Calculated properties

MgBi2O4 [C2/m, No. 12], P = 4.5 GPa by HSE06 => lattice parameter a 10.89 Å, cell length b 3.237 Å, unit-cell parameter c 6.367 Å, calculated density 8.863 g/cm^3, average nearest-neighbor distance ⟨d_NN⟩ 2.127 Å, minimum first-shell distance around O 2.024 Å
AlTiTaO6 [P42nm, No. 102] by G0W0+BSE => binding energy of the first direct exciton 0.509 eV, n_BSE(589 nm) 2.360
L12 Pt3Sn by r2SCAN => lattice parameter a 4.025 Å, calculated density 17.92 g/cm^3, average nearest-neighbor distance ⟨d_NN⟩ 2.846 Å, minimum first-shell distance around Pt 2.846 Å, longest Pt–X distance (X = first-shell neighbor) 2.846 Å [experimental value: a = 3.998 Å (Cu3Au type (L1_2), from Sn-rich two-phase alloys, X-ray diffraction)]
ordered YAs0.5Sb0.5 [R-3m, No. 166] by revTPSS => density of electronic states g(E) within roughly 0.2 eV on either side of the Fermi level 0.145 states/eV per atom
TiMoNiSi3 [Amm2, No. 38] by MACE-MPA-0 (machine-learned potential) => Voigt–Reuss–Hill shear modulus 42.33 GPa, polycrystalline Young's modulus (Hill) 112.0 GPa, ν_H 0.323, v_L (polycrystal) 5.254 km/s, isotropic aggregate V_S 2.684 km/s, Θ_D (elastic) 375.9 K
Ni12MgSi3 [P4/mmm, No. 123] by BEEF-vdW => formation enthalpy -0.35 eV atom⁻¹
GaAl2Sb3 [P63mc] by MS-B86bl => computed minimum direct energy gap 0.490 eV
Lu3ScSb4 [Pm-3m, No. 221], -3% uniaxial strain parallel to [111] by r2SCAN (remark: doubtful) => k at 589 nm 1.793
C2N2 [Pbca, No. 61], under biaxial strain of +2% in the (001) plane, other dimensions fixed by HSEsol => computed minimum direct energy gap 6.257 eV
C5H11NO2 [P21/c, No. 14] by MGGAC => computed minimum direct energy gap 6.888 eV
V2MoSi [Ama2, No. 40] by TASK => reflectance at 589 nm 59.07 %, refractive index at 589 nm 4.357, k at 589 nm 3.726, refractive index at 193 nm 1.624, k at 193 nm 2.353
LaCoGe [P4/nmm] by PBEsol => density of electronic states g(E) within roughly 0.2 eV on either side of the Fermi level 0.586 states/eV per atom, electron spin polarization in an energy window around E_F 25.92 %, largest local magnetic moment (spin contribution) 0.449 Bohr magnetons, magnetocrystalline anisotropy K per atom (K > 0 for an easy axis) -0.026 meV per atom, MAE per unit volume (positive for easy-axis anisotropy) -0.209 MJ/m³, orbital part of the moment on the most strongly magnetic element 0.019 Bohr magnetons
La2InO2 [I4/mmm, No. 139], -1.6% isotropic strain within the (001) plane by PBEsol => strain energy per atom 3.126 meV per atom, half-trace of the in-plane stress tensor (compression negative) -1.151 GPa
Bi2InS4I [C2/m], -1.5% biaxial strain in the (001) plane by HSE06 => computed minimum direct energy gap 2.156 eV
TaW4Mo5 [P4/mmm, No. 123] by PBEsol => V/N 15.6 A^3/atom
Sn3S4Se2, two-dimensional crystal, strained +3% along both in-plane axes by HSE06@PBE => electron affinity 5.12 eV
Ti3Ni4 [I4/mmm] by OFR2 => density of electronic states g(E) within roughly 0.2 eV on either side of the Fermi level 1.045 states/eV per atom
Zn2SSe [P3m1] by r2SCANh => computed VBM–CBM gap 2.73 eV
Al7P2As3Bi2 [R3m, No. 160], +1.6% isotropic strain within the (0001) plane by r2SCAN => lattice parameter a 4.162 Å, unit-cell parameter c 70.20 Å, calculated density 4.227 g/cm^3, average nearest-neighbor distance ⟨d_NN⟩ 2.478 Å, minimum first-shell distance around P 2.369 Å, longest P–X distance (X = first-shell neighbor) 2.495 Å
Ag2CuInS4 [C2, No. 5] by HSE06 => computed VBM–CBM gap 0.00 eV
Mo2VSi2 [P4/mbm] by LAK => density of electronic states g(E) within roughly 0.2 eV on either side of the Fermi level 0.651 states/eV per atom
HfRuCl6 [P-31m, No. 162] by r2SCAN (remark: doubtful) => m_e* 1.93 m_e
La3FeIn [Pm-3m, No. 221] by r2SCAN => lowest q = 0 optical phonon frequency ν_opt (minus sign if imaginary) -86.43 cm-1
TiTa3B4 [Pmm2, No. 25] by HSE06 (remark: doubtful: it includes the strain energy of another functional's geometry) => formation enthalpy -0.96 eV atom⁻¹
C36H30N4 [P-1, No. 2], P = 2 GPa by B1WC => computed minimum direct energy gap 1.435 eV
Ba2Ag2HfSe4S [Cm, No. 8] by TASK => hole effective mass m_h* harmonically averaged over directions 0.450 m_e
Hf2S3Se [Cm] by r2SCAN+D3(BJ) => V/N 29.4 A^3/atom
MnNiSe2O8 [P-3m1, No. 164] by MACE-MPA-0 (machine-learned potential) (remark: not the ground state; without LO-TO splitting) => top zone-centre optical mode 915 cm-1
LaHfPO6 [P312, No. 149], lattice fixed to that of LaHfSbO6 by HSE06 => computed minimum direct energy gap 4.366 eV
AlB2-type NbB2 [P6/mmm, No. 191], strained +6.75% in shear between [1-100] and [11-20] by r2SCAN => average nearest-neighbor distance ⟨d_NN⟩ 1.960 Å, minimum first-shell distance around B 1.737 Å, longest B–X distance (X = first-shell neighbor) 1.853 Å
Ir4Hg3Si [I4/mmm, No. 139] by MS1 => formation enthalpy 0.47 eV atom⁻¹
V11Mo [Immm, No. 71] by PBEsol => bulk modulus B 204 GPa